DFT results

interstitial O near a-SiO2 on a-InGaZnO4, model 2, defect bonded to 2 In and 1 Zn at q = +1 and to 2 In and 1 Zn at q = -2, located in amorphous InGaZnO4 4.0 Å from interface 2 / hybrid DFT (HSE06) (remark: one site in one model; the defect moves or rebonds away from this site) / net spin moment, q = -2: 0.00 μ_B / shortest interatomic distance from the O atom to a bonded neighbour, Zn, charge state -2: 1.946 Å / net atomic charge on the O atom from IAO population analysis, charge state -2: -0.99 e
C dangling bond (backed by three C) with added H near the interface of SiO2 on diamond(111), 0.9 Å into the diamond from interface 1 / hybrid DFT (HSE06) (remark: one site in one model) / net spin moment, q = 0: 0.00 μ_B
interstitial In near the interface of amorphous HfO2 on amorphous InGaZn4O7, 2.7 Å into the amorphous HfO2 from interface 1, bonded to 5 O at charge +3, bonded to 2 Hf + 3 O at charge +1 / hybrid DFT (HSE06) (remark: one site in one model) / net spin moment, q = +2: 1 μ_B / shortest interatomic distance from the In atom to a bonded neighbour, O, charge state +2: 2.139 Å / net atomic charge on the In atom from IAO population analysis, charge state +2: 0.71 e / Hirshfeld spin population of the most spin-polarized atom, In, charge state +2: 0.39 μ_B
N vacancy near the amorphous Al2O3/amorphous Si3N4 interface, interface 2, depth 1.2 Å into a-Si3N4, 3 silicon neighbors / hybrid DFT (HSE06) (remark: one site in one model) / net spin moment, q = -1: 0.00 μ_B / minimum Si–Si distance across the vacancy (q = -1): 2.33 Å
Sn replacing Ga near the interface of an amorphous Al2O3 layer on amorphous InGa3Zn2O8, interface 1, depth 0.7 Å into a-InGa3Zn2O8, 4 oxygen neighbors / hybrid DFT (HSE06) (remark: one site in one model) / net spin moment, q = 0: 1 μ_B / shortest interatomic distance from the Sn atom to a bonded neighbour, O, charge state 0: 2.059 Å / net atomic charge on the Sn atom from IAO population analysis, charge state 0: 1.36 e / Hirshfeld spin population of the most spin-polarized atom, Sn, charge state 0: 0.43 μ_B
near-interface H_i at the GaAs(001)/pseudomorphic Al0.25Ga0.75As interface, z = 0.1 Å into GaAs from interface 1, at charge +1 1 As and 1 Ga neighbours, at charge -1 1 Ga neighbours / hybrid DFT (HSE06) (remark: one site in one model) / net spin moment, q = 0: 1 μ_B / shortest interatomic distance from the H atom to a bonded neighbour, Ga, charge state 0: 1.674 Å / net atomic charge on the H atom from IAO population analysis, charge state 0: -0.07 e / Hirshfeld spin population of the most spin-polarized atom, As, charge state 0: 0.33 μ_B
vacant O site with NH introduced, near the interface of amorphous Al2O3 on amorphous In3GaZn2O8, in the amorphous In3GaZn2O8, 0.4 Å away from interface 1 / hybrid DFT (HSE06) (remark: one site in one model; the passivant doesn't stay bonded at the defect) / net spin moment, q = +6: 0.00 μ_B
Si dangling bond (backed by two Si and one Ge) with added F near the interface of SiO2 on Si0.5Ge0.5(001) strained to Si, Si0.5Ge0.5 side of interface 2, d = 0.8 Å / hybrid DFT (HSE06) (remark: one site in one model) / net spin moment, q = 0: 0.00 μ_B / shortest interatomic distance from the F atom to a bonded neighbour, Si, charge state 0: 1.608 Å / net atomic charge on the F atom from IAO population analysis, charge state 0: -0.53 e
C on Se's site beside a vacancy of Se across the layer in free-standing monolayer 2H-MoSe2 / hybrid DFT (HSE06) (remark: such sites, shapes and spins missed their lab check) / net spin polarization N_↑ − N_↓ in the +1 charge state: 1 μ_B / nearest-neighbour C–Mo distance in charge state +1: 1.91 Å / net Bader charge of C in the +1 charge state: -1.24 e / net spin polarization N_↑ − N_↓ in the 0 charge state: 0.0 μ_B / nearest-neighbour C–Mo distance in charge state 0: 1.95 Å / net Bader charge of C in the 0 charge state: -1.21 e
Si dangling bond (backed by three C) with P in place of the Si near the interface of nitrided SiO2 on the polar faces of 4H-SiC, 0.7 Å into the 4H-SiC from interface 1 (4H-SiC Si face (0001), SiO2 nitrided) / hybrid DFT (HSE06) (remark: one site in one model) / net spin moment, q = +2: 0.00 μ_B / shortest interatomic distance from the P atom to a bonded neighbour, C, charge state +2: 1.735 Å / net atomic charge on the P atom from IAO population analysis, charge state +2: 1.28 e
N-decorated V_S near the interface between amorphous HfO2 and monolayer WS2, 1.5 Å from interface 1, on the WS2 monolayer side / HSE06+D3(BJ) (remark: one site in one model) / net spin moment, q = +1: 0.00 μ_B / shortest interatomic distance from the N atom to a bonded neighbour, W, charge state +1: 1.979 Å / net atomic charge on the N atom from IAO population analysis, charge state +1: -0.62 e
an As vacancy near the interface of Al2O3 on cation-terminated In0.5Ga0.5As(001), 4.9 Å into the In0.5Ga0.5As from interface 1, the upper cation-terminated (001) face of In0.5Ga0.5As against Al2O3, at a site bonded to 2 Ga + 2 In / hybrid DFT (HSE06) (remark: one site in one model) / net spin moment, q = +3: 0.00 μ_B / minimum In–In distance across the vacancy (q = +3): 4.95 Å